Calculated properties

An ordered monolayer of the carboxylic acid C7H6O2 (R-COOH → RCOO* + ½ H2, R = phenyl) on clean Pt(111) single-crystal surface (5 molecules/nm², 2 per cell) was studied in optB88-vdW on rev-vdW-DF2 geometries (remark: not checked against measurements; noisy by about 0.05 eV), where its work function of the uncoated surface equals 5.98 eV.

An ordered monolayer of the sulfonic acid C4H10O3S (R-SO3H → RSO3* + ½ H2, R = butyl) on clean Al(111) single-crystal surface (4.84 molecules/nm², 1 per cell) was studied in rev-vdW-DF2 (remark: not checked against measurements), where its work function of the uncoated surface equals 4.30 eV.

An ordered monolayer of the thiol C7H8S (R-SH → RS* + ½ H2, R = benzyl) on clean Cu(100) single-crystal surface (4.51 molecules/nm², 2 per cell) was studied in r²SCAN+rVV10 on rev-vdW-DF2 geometries (remark: not checked against measurements), where its work function of the uncoated surface equals 4.65 eV.

An ordered monolayer of the phosphonic acid C7H9O3P (R-PO(OH)2 → RPO3H* + ½ H2, R = benzyl) on clean Ni(111) single-crystal surface (3.85 molecules/nm², 2 per cell) was studied in optB88-vdW on rev-vdW-DF2 geometries (remark: not checked against measurements; noisy by about 0.05 eV), where its work function of the uncoated surface equals 5.39 eV.

An ordered monolayer of the thiol C2H6S (R-SH → RS* + ½ H2, R = ethyl) on clean Ir(111) single-crystal surface (5.24 molecules/nm², 1 per cell) was studied in optB88-vdW on rev-vdW-DF2 geometries (remark: not checked against measurements; noisy by about 0.05 eV), where its work function of the uncoated surface equals 5.77 eV.

Within optB88-vdW on rev-vdW-DF2 geometries, an ordered monolayer of the amine C4H11N (R-NH2 → RNH2*, R = butyl) on unmodified RuO$_{2}$ (110) surface (5.1 molecules/nm², 2 per cell) (remark: not checked against measurements; r2SCAN+rVV10's magnetism here may be an artefact; noisy by about 0.05 eV) is found to have a work function of the uncoated surface of 5.75 eV.

Within r²SCAN+rVV10 on rev-vdW-DF2 geometries, an ordered monolayer of the thiol C8H18S (R-SH → RS* + ½ H2, R = octyl) on bare θ-TaN(0001), Ta termination (5.38 molecules/nm², 2 per cell) (remark: not checked against measurements) is found to have a work function of the uncoated surface of 5.24 eV.

An ordered monolayer of the thiol C12H23F3S (R-SH → RS* + ½ H2, R = 12,12,12-trifluorododecyl) on clean Ag(111) single-crystal surface (3.47 molecules/nm², 1 per cell) was studied in rev-vdW-DF2 (remark: not checked against measurements), where its work function of the uncoated surface equals 4.81 eV.

Within r²SCAN+rVV10 on rev-vdW-DF2 geometries, an ordered monolayer of the carboxylic acid C7H6O2 (R-COOH → RCOO* + ½ H2, R = phenyl) on clean Nb(110) single-crystal surface (5.21 molecules/nm², 2 per cell) (remark: not checked against measurements) is found to have a work function of the uncoated surface of 4.68 eV.

An ordered monolayer of the phosphonic acid C8H19O3P (R-PO(OH)2 → RPO3H* + ½ H2, R = octyl) on clean Rh(111) single-crystal surface (4.6 molecules/nm², 2 per cell) was studied in optB88-vdW on rev-vdW-DF2 geometries (remark: not checked against measurements; noisy by about 0.05 eV), where its work function of the uncoated surface equals 5.47 eV.

An ordered monolayer of the carboxylic acid C12H22O2 (R-COOH → RCOO* + ½ H2, R = undec-10-enyl) on clean W(110) single-crystal surface (3.54 molecules/nm², 1 per cell) was studied in rev-vdW-DF2 (remark: not checked against measurements), where its work function of the uncoated surface equals 5.07 eV.

An ordered monolayer of the thiol C8H18S (R-SH → RS* + ½ H2, R = octyl) on clean Re(0001) single-crystal surface (4.36 molecules/nm², 2 per cell) was studied in optB88-vdW on rev-vdW-DF2 geometries (remark: not checked against measurements; noisy by about 0.05 eV), where its work function of the uncoated surface equals 5.26 eV.